Simulation summary

Formula; Symmetry; Functional; Remark; Formation enthalpy [eV/atom]
Ru4RhNi; P3m1; HSE06 hybrid DFT; -; 0.1
CuZnTe2; P3m1; DFT (PBEsol); -; -0.2
hexagonal Co2B (dicobalt boride); P6_3/mmc; r2SCAN meta-GGA; -; 0.0
monoclinic C6H4Br2O2Te; Pc; rVV10; -; -0.1
cubic HfCo5; F-43m; mBEEF; -; -0.2
rhombohedral Mg2Zn3S3Te2; R3m; r2SCAN meta-GGA; -; -1.0
Pb5CdSeTe5; P3m1; LAK; doubtful: it includes the strain energy of another functional's geometry; -0.5
rhombohedral Sc4Si3GeO14; R-3m; DFT (PBEsol); -; -3.1
rhombohedral BiSb3Te3; R-3m; optPBE-vdW; -; -0.1
trigonal SnMo2Se8; P-3m1; HSE06+D3(BJ); doubtful: it includes the strain energy of another functional's geometry; 0.1
tetragonal Y4CuZn; P4/mmm; MACE-MPA-0 (machine-learned potential); -; -0.2
WMn4Al; F-43m; r2SCAN meta-GGA; doubtful; 0.1
orthorhombic Y3Ni4Pb4; Immm; OFR2; doubtful: it includes the strain energy of another functional's geometry; -0.3
monoclinic Fe2Pd6CuAg; Cm; DFT (PBEsol); -; 0.0
orthorhombic MnCoNi14; Amm2; DFT (PBEsol); -; 0.0
monoclinic TaHf2S2Se4; Cm; vdW-DF3-opt1; -; -1.3
sulvanite-type NbCu3Te4; -; PET-OMat-S (machine-learned potential); -; -0.3
tetragonal Sc3AuIn2; P4/mmm; TPSS; -; -0.6
hexagonal TaAu5; P-62m; HSE06 hybrid DFT; doubtful: it includes the strain energy of another functional's geometry; 0.0
Ti3VSi2N2; P-3m1; DFT (PBEsol); -; -1.3
tetragonal Cr3Rh4; I4/mmm; r2SCAN-L; -; 0.0
rhombohedral AlGa4NAs4; R3m; r2SCAN meta-GGA; -; -0.4
trigonal AuCu4In3; P3m1; TM; doubtful: it includes the strain energy of another functional's geometry; 0.2
orthorhombic YLuFe2In4; Amm2; MACE-MPA-0 (machine-learned potential); -; -0.1
trigonal MgSnH6; P312; r2SCAN meta-GGA; -; 0.2
rhombohedral ZnHfO3; R-3; DFT-LDA; doubtful: it includes the strain energy of another functional's geometry; -2.9
monoclinic Sc3Au2Al2Zn2; Cm; optB88-vdW; doubtful: it includes the strain energy of another functional's geometry; -0.6
monoclinic Ba2WAuO6; C2/m; HSE06 hybrid DFT; doubtful: it includes the strain energy of another functional's geometry; -2.1
Hg8S3O2SeTe2; Pmm2; DFT (PBEsol); -; -0.1
NaBaAgSnS4; I-4; DFT (PBEsol); -; -1.0
orthorhombic Nb3Ru6Ti2Al; Immm; r2SCAN meta-GGA; -; -0.6
thortveitite-type indium disilicate; -; SevenNet-0 (machine-learned potential); -; -2.3